Calculated properties

- Br2Cl4PuRb2 (No. 12): r²SCAN+rVV10 computed band gap 1.06 eV
- RbNa2NpCl6 (R3): r²SCAN+U computed band gap 2.88 eV
- NOZr4 (No. 109): HSE06 computed band gap 0.00 eV
- Pd9Sn2Ta (No. 123): r2SCAN computed band gap 0.00 eV
- MnRh2V (No. 123): r2SCAN computed band gap 0.00 eV
- LaPd4Ga6 (P-6m2): r2SCAN computed band gap 0.00 eV
- SrAu2Zn5 (Immm): r2SCAN computed band gap 0.00 eV
- Na2Ag2PuSe4 (C2/m): HSE06 computed band gap 0.86 eV
- C17H12F3NO2 (No. 2): r²SCAN+rVV10 computed band gap 3.16 eV
- GaPt2Sr (No. 166): r2SCAN computed band gap 0.00 eV
- Ce3Rb4S8U (No. 166): HSE06 computed band gap 1.01 eV
- IrRh4Ta5 (No. 123): r2SCAN computed band gap 0.00 eV
- MgSSc3 (No. 221): r2SCAN computed band gap 0.00 eV
- As3NpZn3 (No. 148): HSE06 computed band gap 0.54 eV
- In3La9O2 (No. 164): r2SCAN computed band gap 0.00 eV
- CuF6Li2Na (No. 146): HSE06 computed band gap 4.23 eV